{"formula": "Pb2Ti2N3F3", "sg": "Pmmm", "xc": "SevenNet-l3i5 (machine-learned potential)", "remark": "without LO-TO splitting", "highest-frequency Γ mode without LO–TO splitting [cm⁻¹]": 769}
{"formula": "trigonal InGaN₂", "sg": "P3m1", "case": "+1% isotropic strain within the (101̄0) plane", "xc": "GFN1-xTB (tight binding)", "remark": "without LO-TO splitting", "highest-frequency Γ mode without LO–TO splitting [cm⁻¹]": 455}
{"formula": "Sr4As2O", "sg": "I4/mmm", "xc": "r²SCAN", "remark": "without LO-TO splitting", "highest-frequency Γ mode without LO–TO splitting [cm⁻¹]": 363}
{"formula": "monoclinic Sc₃Al₅N₈", "sg": "Pm", "xc": "r²SCAN", "remark": "without LO-TO splitting", "highest-frequency Γ mode without LO–TO splitting [cm⁻¹]": 783}
{"formula": "monoclinic Mg₂GeSnO₆", "sg": "Cc", "xc": "SevenNet-l3i5+D3(BJ) (machine-learned potential)", "remark": "without LO-TO splitting", "highest-frequency Γ mode without LO–TO splitting [cm⁻¹]": 823}
{"formula": "trigonal Hg₄SSe₂Te", "sg": "P3m1", "xc": "r²SCAN", "remark": "without LO-TO splitting", "highest-frequency Γ mode without LO–TO splitting [cm⁻¹]": 241}
{"formula": "CuAu-I ordered InGaAs₂", "xc": "PBE+D3(BJ)", "remark": "without LO-TO splitting", "highest-frequency Γ mode without LO–TO splitting [cm⁻¹]": 238}
{"formula": "tetragonal Li₂SrGa₂", "sg": "I4/mmm", "case": "+2% isotropic strain within the (001) plane", "xc": "GGA-PBE", "remark": "without LO-TO splitting", "highest-frequency Γ mode without LO–TO splitting [cm⁻¹]": 341}
{"formula": "tetragonal Hg₂FI", "sg": "I4mm", "xc": "GGA-PBEsol", "remark": "without LO-TO splitting", "highest-frequency Γ mode without LO–TO splitting [cm⁻¹]": 392}
{"formula": "CuSnO2", "case": "sheet", "xc": "GGA-PBEsol", "remark": "without LO-TO splitting", "highest-frequency Γ mode without LO–TO splitting [cm⁻¹]": 580}
{"formula": "rhombohedral Ru₂NiAg", "sg": "R3̄m", "xc": "PET-OMat-S (machine-learned potential)", "remark": "without LO-TO splitting", "highest-frequency Γ mode without LO–TO splitting [cm⁻¹]": 258}
{"formula": "orthorhombic TiGe₃O₈", "sg": "Cmmm", "case": "in the TiSi₃O₈ lattice", "xc": "GGA-PBEsol", "remark": "without LO-TO splitting", "highest-frequency Γ mode without LO–TO splitting [cm⁻¹]": 977}